Computed values

Bi3GePt2 (#4)
functional: r²SCAN
modulus of rigidity: 20 GPa
Young's modulus of elasticity: 57 GPa

P3SbSn2Zn2 (#5)
functional: r2SCAN+rVV10
modulus of rigidity: 38 GPa
Young's modulus of elasticity: 97 GPa

ZrTi2Co3 (P-3m1)
functional: r²SCAN
modulus of rigidity: 77 GPa
Young's modulus of elasticity: 196 GPa

Cd5S4Te (#119)
functional: r2SCAN+rVV10
modulus of rigidity: 15 GPa
Young's modulus of elasticity: 41 GPa

rhodium dioxide (RhO2) (#136)
functional: r²SCAN
modulus of rigidity: 90 GPa
Young's modulus of elasticity: 243 GPa

B3FeMn (#63)
functional: r²SCAN
modulus of rigidity: 170 GPa
Young's modulus of elasticity: 408 GPa

Y2Ti3O9 (Pmc21)
functional: r²SCAN
modulus of rigidity: 83 GPa
Young's modulus of elasticity: 214 GPa

IO6RbSn (#182)
functional: r²SCAN
modulus of rigidity: 25 GPa
Young's modulus of elasticity: 64 GPa

Fe7Mn6 (#160)
functional: r²SCAN
modulus of rigidity: 80 GPa
Young's modulus of elasticity: 194 GPa

Y4BiTe3 (R-3m)
functional: r2SCAN+rVV10
modulus of rigidity: 31 GPa
Young's modulus of elasticity: 80 GPa

Cu2O7Sr4 (#14)
functional: r²SCAN
modulus of rigidity: 61 GPa
Young's modulus of elasticity: 153 GPa

Sc5Se4 (#87)
functional: r²SCAN
modulus of rigidity: 26 GPa
Young's modulus of elasticity: 68 GPa

N4O2Zr5 (#12)
functional: r²SCAN
modulus of rigidity: 126 GPa
Young's modulus of elasticity: 314 GPa

Ni6Pb5Sc3 (#71)
functional: r²SCAN
modulus of rigidity: 27 GPa
Young's modulus of elasticity: 75 GPa

CuHg2InSe4 (Cm)
functional: r2SCAN+rVV10
modulus of rigidity: 16 GPa
Young's modulus of elasticity: 45 GPa

Ga2Ni2Si (#164)
functional: r²SCAN
modulus of rigidity: 82 GPa
Young's modulus of elasticity: 210 GPa

Te3Tl2Zr (#11)
functional: r2SCAN+rVV10
modulus of rigidity: 17 GPa
Young's modulus of elasticity: 43 GPa

Ni5(SeO3)4Br2 (P-1)
functional: r2SCAN+U
modulus of rigidity: 30 GPa
Young's modulus of elasticity: 78 GPa

ErCu2ScTe4 (P3m1)
functional: r2SCAN+rVV10
modulus of rigidity: 27 GPa
Young's modulus of elasticity: 70 GPa

Pd2TiIn (Fm-3m)
functional: r²SCAN
modulus of rigidity: 30 GPa
Young's modulus of elasticity: 85 GPa

alpha-quartz silicon dioxide (#152)
functional: r²SCAN
modulus of rigidity: 44 GPa
Young's modulus of elasticity: 96 GPa
expt.: shear modulus = 29.47 GPa (quartz, single crystal, AT-cut plate, thickness-shear mode), Young's modulus = 76 GPa (quartz, single crystal, whisker, along whisker axis)

CaNi4Zn (#65)
functional: r²SCAN
modulus of rigidity: 63 GPa
Young's modulus of elasticity: 162 GPa

Ba5FO12V3 (#176)
functional: r2SCAN+rVV10
modulus of rigidity: 28 GPa
Young's modulus of elasticity: 75 GPa

chalcopyrite LiInSe2 (I-42d)
functional: r²SCAN
modulus of rigidity: 15 GPa
Young's modulus of elasticity: 39 GPa